DFT results

compound & case & functional & remark & result \\
\hline
a-In–Ga–Zn–O with cation ratio In:Ga:Zn = 1:4:1 & O atom (bonded to 2 Ga and 1 Zn at 1.81 to 2.07 Å), no defects, quench #5 & HSE06 on r2SCAN geometries & such values missed their lab check; a learned potential made the glass & ¹⁷O quadrupole coupling constant (C_Q) -4.92 MHz \\
a-In–Ga–Zn–O with cation ratio In:Ga:Zn = 2:1:3 & O atom (neighbours Ga at 1.92 Å (which has 4 O), In at 2.24 Å (5 O), In at 2.24 Å (6 O), In at 2.27 Å (6 O); 1.68 Å from the defect) at an O vacancy with one H 3.7 Å away (charge +1; as H on metal; the missing O was bonded to 3 In and 2 Zn; the metals nearest to the vacant site are Zn at 2.2 Å, In at 2.2 Å, In at 2.3 Å, In at 2.5 Å and Zn at 2.5 Å) & r2SCAN & such values missed their lab check; a learned potential made the glass & ¹⁷O quadrupole coupling constant (C_Q) 2.62 MHz; asymmetry parameter η of the electric field gradient tensor 0.83 \\
amorphous In-Ga-Zn oxide (In:Ga:Zn = 1:3:6) & O atom (bonded to 4 Zn; 3.28 Å from the defect) at an O vacancy with one H 2.4 Å away (charge -1; as H on metal; the missing O was bonded to 2 In, 1 Ga and 1 Zn; the metals nearest to the vacant site are In at 1.7 Å, Ga at 1.9 Å, Zn at 2.3 Å, In at 2.6 Å and Zn at 3.4 Å) & HSE06 on r2SCAN geometries & such values missed their lab check; a learned potential made the glass; it may ionize in a larger cell; metals trap two of the electrons, and in HSE06 such forms are almost never as stable as charge +1 & ¹⁷O quadrupole coupling constant (C_Q) -1.91 MHz \\
amorphous In-Zn oxide (In:Zn = 2:1) & O atom (bonded to 2 In and 1 Zn at 2.01 to 2.10 Å), defect-free, quenched sample 4 & HSE06 on r2SCAN geometries & such values missed their lab check; a learned potential made the glass & ¹⁷O quadrupole coupling constant (C_Q) 5.45 MHz \\
a-In–Ga–Zn–O with cation ratio In:Ga:Zn = 1:2:1 & O atom (bonded to 2 In and 1 Zn; 3.22 Å from the defect) at an O vacancy (charge +2; the missing O was bonded to 2 Ga and 2 Zn; nearest metals Ga at 2.1 Å, Zn at 2.2 Å, Zn at 2.5 Å, Ga at 2.6 Å and Ga at 3.4 Å) & LAK on r2SCAN geometries & such values missed their lab check; a learned potential made the glass & ¹⁷O quadrupole coupling constant (C_Q) 4.74 MHz \\
amorphous ternary oxide containing gallium and zinc in a mole ratio of 1 to 5 & O atom (bonded to 1 Ga and 2 Zn at 1.82 to 1.93 Å), no defects, quench #5 & HSE06 on r2SCAN geometries & such values missed their lab check; a learned potential made the glass & ¹⁷O quadrupole coupling constant (C_Q) 6.10 MHz \\
Ga2O3 with an amorphous structure & O atom (bonded to 3 Ga; 2.46 Å from the defect) at interstitial H (charge -1; as H on metal; nearest metals Ga at 1.5 Å, Ga at 2.4 Å, Ga at 3.1 Å, Ga at 3.2 Å and Ga at 3.3 Å) & HSE06 on r2SCAN geometries & such values missed their lab check; a learned potential made the glass; usually not the lowest form at this charge & ¹⁷O quadrupole coupling constant (C_Q) 6.94 MHz \\
amorphous Ga-Zn oxide (Ga:Zn = 5:1) & O atom (bonded to 3 Ga at 1.85 to 1.99 Å), defect-free, quenched sample 5 & HSE06 on r2SCAN geometries & such values missed their lab check; a learned potential made the glass & ¹⁷O quadrupole coupling constant (C_Q) 6.48 MHz \\
amorphous In-Ga-Zn oxide (In:Ga:Zn = 1:1:4) & O atom (bonded to 1 Ga and 3 Zn; 3.04 Å from the defect) at interstitial H (charge +1; as a hydroxyl; nearest metals Zn at 2.3 Å, Ga at 2.6 Å, Ga at 2.7 Å, In at 2.9 Å and Zn at 2.9 Å) & r2SCAN & such values missed their lab check; a learned potential made the glass & ¹⁷O quadrupole coupling constant (C_Q) 4.02 MHz; asymmetry parameter η of the electric field gradient tensor 0.57 \\
amorphous ternary oxide containing indium and zinc in a mole ratio of 1 to 2 & O atom (bonded to 2 In and 2 Zn at 1.98 to 2.21 Å), no defects, quench #6 & r2SCAN & such values missed their lab check; a learned potential made the glass; the sign means little, as η is near 1 & ¹⁷O quadrupole coupling constant (C_Q) 2.75 MHz; asymmetry parameter η of the electric field gradient tensor 0.97 \\
amorphous ternary oxide containing indium and zinc in a mole ratio of 5 to 1 & O atom (bonded to 3 In; 2.64 Å from the defect) at interstitial H (charge -1; as H on metal; nearest metals In at 1.8 Å, In at 1.9 Å, In at 3.0 Å, In at 3.5 Å and Zn at 3.6 Å) & r2SCAN & such values missed their lab check; a learned potential made the glass; usually not the lowest form at this charge & ¹⁷O quadrupole coupling constant (C_Q) 4.99 MHz; asymmetry parameter η of the electric field gradient tensor 0.57 \\
amorphous In-Ga oxide (In:Ga = 1:5) & O atom (bonded to 3 Ga; 3.51 Å from the defect) at interstitial H (charge +1; as a hydroxyl; nearest metals Ga at 2.4 Å, Ga at 2.5 Å, Ga at 2.6 Å, Ga at 3.0 Å and Ga at 3.4 Å) & r2SCAN & such values missed their lab check; a learned potential made the glass & ¹⁷O quadrupole coupling constant (C_Q) 4.52 MHz; asymmetry parameter η of the electric field gradient tensor 0.13 \\
amorphous ternary oxide containing gallium and zinc in a mole ratio of 1 to 1 & O atom (bonded to 2 Ga and 1 Zn at 1.83 to 1.93 Å), no defects, quench #5 & r2SCAN & such values missed their lab check; a learned potential made the glass & ¹⁷O quadrupole coupling constant (C_Q) 5.52 MHz; asymmetry parameter η of the electric field gradient tensor 0.34 \\
amorphous In-Ga oxide (In:Ga = 1:2) & O atom (bonded to 1 In and 2 Ga; to 3 Ga without the defect; 3.64 Å from the defect) at interstitial H (charge -1; as a hydroxyl; nearest metals Ga at 2.4 Å, In at 2.6 Å, Ga at 2.7 Å, Ga at 2.8 Å and Ga at 3.1 Å) & HSE06 on r2SCAN geometries & such values missed their lab check; a learned potential made the glass; metals trap two of the electrons, and in HSE06 such forms are almost never as stable as charge +1; includes a lasting rearrangement of the glass & ¹⁷O quadrupole coupling constant (C_Q) -4.52 MHz \\
amorphous In-Ga-Zn oxide (In:Ga:Zn = 2:1:2) & O atom (bonded to 1 In and 2 Zn; 2.99 Å from the defect) at an O vacancy (charge 0; the missing O was bonded to 2 In and 1 Zn; nearest metals In at 1.9 Å, Zn at 2.3 Å, Zn at 2.6 Å, In at 2.7 Å and Zn at 3.2 Å) & r2SCAN & such values missed their lab check; a learned potential made the glass; it may ionize in a larger cell & ¹⁷O quadrupole coupling constant (C_Q) 5.27 MHz; asymmetry parameter η of the electric field gradient tensor 0.46 \\
amorphous InGaZnO4 of low density (5.53 g/cm³) & O atom (bonded to 1 In and 3 Zn; 3.91 Å from the defect) at an O vacancy holding one H (charge -1; as H on metal; the missing O was bonded to 1 Ga and 2 Zn; nearest metals Zn at 1.2 Å, Zn at 1.8 Å, Ga at 1.9 Å, Zn at 3.3 Å and Ga at 3.8 Å) & LAK on r2SCAN geometries & such values missed their lab check; a learned potential made the glass; it may ionize in a larger cell; metals trap two of the electrons, and in HSE06 such forms are almost never as stable as charge +1 & ¹⁷O quadrupole coupling constant (C_Q) 1.72 MHz \\